1. trigonal Zr$_3$W$_2$AlC$_2$ (space group P3m1, No. 156): DFT (PBEsol) lowest optical phonon at the zone centre (negative if imaginary) -28.31 cm⁻¹
2. orthorhombic Ga$_2$Al$_3$P$_4$As (space group Imm2, No. 44), ε$_{biax}$ = -2.4% in the (010) plane: DFT (PBEsol) lowest optical phonon at the zone centre (negative if imaginary) 74.15 cm⁻¹
3. rhombohedral Be$_2$CdZn$_2$S$_5$ (space group R3m, No. 160), at 16 GPa: DFT (r2SCAN) lowest optical phonon at the zone centre (negative if imaginary) 24.91 cm⁻¹, mean electronic relative permittivity 5.554, long-wavelength refractive index (mean over directions) 2.357, birefringence (extraordinary less ordinary index) 0.108
4. tetragonal ScZrN$_2$ (space group P4/mmm, No. 123), -1.5% strain applied along the [110] axis: DFT (r2SCAN) lowest optical phonon at the zone centre (negative if imaginary) 240.5 cm⁻¹
5. tetragonal Rb$_2$ZnGeSe$_4$ (space group I$\bar{4}$2m, No. 121): BEEF-vdW lowest optical phonon at the zone centre (negative if imaginary) 44.53 cm⁻¹
6. rhombohedral PtCoO$_2$ (space group R$\bar{3}$m, No. 166), biaxially strained by +3% in the (10$\bar{1}$0) plane, cell otherwise fixed: PET-OMat-S (machine-learned potential) lowest optical phonon at the zone centre (negative if imaginary) 150.2 cm⁻¹
7. rhombohedral Sc$_4$Zn$_3$Ga (space group R$\bar{3}$m, No. 166): DFT (PBEsol) lowest optical phonon at the zone centre (negative if imaginary) 97.62 cm⁻¹, resistivity from phonons at 300 K (in the basal plane) 32.41 μΩ cm, resistivity from phonons at 300 K (along c) 31.99 μΩ cm, electron-phonon coupling constant λ 0.267, electrons' mean free path at 300 K 4.818 nm
8. rhombohedral Al$_2$GaB$_6$ (space group R$\bar{3}$m, No. 166): DFT (r2SCAN) lowest optical phonon at the zone centre (negative if imaginary) 147.9 cm⁻¹
9. trigonal Rb$_2$Sn$_2$PSb (space group P3m1, No. 156): hybrid DFT (HSE06) lowest optical phonon at the zone centre (negative if imaginary) 34.39 cm⁻¹
10. orthorhombic AgSbSe (space group Pmn2$_1$, No. 31): PET-OMat-S (machine-learned potential) lowest optical phonon at the zone centre (negative if imaginary) 36.31 cm⁻¹
11. triclinic PtS$_2$Cl$_6$ (space group P$\bar{1}$, No. 2), at 6 GPa: HSE06+D3(BJ) lowest optical phonon at the zone centre (negative if imaginary) 76.58 cm⁻¹
12. trigonal CsKPdC$_2$ (space group P3m1, No. 156): DFT (PBEsol) lowest optical phonon at the zone centre (negative if imaginary) 35.48 cm⁻¹, mean electronic relative permittivity 5.428, long-wavelength refractive index (mean over directions) 2.330
13. tetragonal Hf$_2$VRu (space group P4/mmm, No. 123): DFT (PBEsol) (remark: not the ground state) lowest optical phonon at the zone centre (negative if imaginary) 96.28 cm⁻¹
14. orthorhombic Mo$_2$SiP (space group Pmn2$_1$, No. 31): DFT (PBEsol) lowest optical phonon at the zone centre (negative if imaginary) 157.1 cm⁻¹, electron-phonon coupling constant λ 0.419, electrons' mean free path at 300 K 3.839 nm
15. rhombohedral Ni$_3$In$_2$Se$_2$ (space group R$\bar{3}$m, No. 166), ε$_{biax}$ = -1.5% in the (11$\bar{2}$0) plane: PET-OMAD-S (machine-learned potential) lowest optical phonon at the zone centre (negative if imaginary) 82.17 cm⁻¹
16. hexagonal Mo$_2$Al$_2$C (space group P6$_3$/mmc, No. 194): DFT (PBEsol) lowest optical phonon at the zone centre (negative if imaginary) 24.93 cm⁻¹, resistivity from phonons at 300 K (in the basal plane) 16.91 μΩ cm, resistivity from phonons at 300 K (along c) 242.0 μΩ cm, electron-phonon coupling constant λ 0.316, electrons' mean free path at 300 K 7.267 nm
17. MgHgTe2 (space group P3m1), at 1 GPa: DFT (PBEsol) lowest optical phonon at the zone centre (negative if imaginary) 22.33 cm⁻¹, mean lattice thermal conductivity at 300 K 1.598 W/(m K), lattice thermal conductivity across the c axis at 300 K 1.780 W/(m K), lattice thermal conductivity along the c axis at 300 K 1.234 W/(m K), mean lattice thermal conductivity at 300 K with a single isotope of each element 1.606 W/(m K)
18. SiC (space group Imm2): DFT (r2SCAN) lowest optical phonon at the zone centre (negative if imaginary) 268.5 cm⁻¹, mean lattice thermal conductivity at 300 K 223.5 W/(m K), mean lattice thermal conductivity at 300 K with a single isotope of each element 244.2 W/(m K); vs measured: SiC (6H, P63mc): thermal conductivity = 4.9 W/(cm K), or 490 W/(m K) (298 K)
19. CrGe (space group P213), +0.5% biaxial strain in the (001) plane: DFT (PBEsol) lowest optical phonon at the zone centre (negative if imaginary) 132.5 cm⁻¹
20. TiNbC2 (space group Pmm2): hybrid DFT (HSE06) lowest optical phonon at the zone centre (negative if imaginary) -89.47 cm⁻¹
21. tetragonal Co$_4$Ni$_2$AlIn$_5$ (space group I4/mmm, No. 139): hybrid DFT (HSE06) lowest optical phonon at the zone centre (negative if imaginary) 88.99 cm⁻¹
22. trigonal Pt$_3$CuAl$_2$ (space group P3m1, No. 156), ε$_{biax}$ = +3.6% in the (0001) plane: DFT (PBEsol) lowest optical phonon at the zone centre (negative if imaginary) 36.65 cm⁻¹
23. alpha-SrAl$_2$O$_4$: DFT (r2SCAN) lowest optical phonon at the zone centre (negative if imaginary) 71.15 cm⁻¹, mean electronic relative permittivity 2.754, long-wavelength refractive index (mean over directions) 1.659; vs measured: refractive index = 1.649 (at 589 nm, least principal value)
24. rhombohedral In$_4$Al$_3$N$_6$As (space group R3m, No. 160): DFT (PBEsol) lowest optical phonon at the zone centre (negative if imaginary) 35.76 cm⁻¹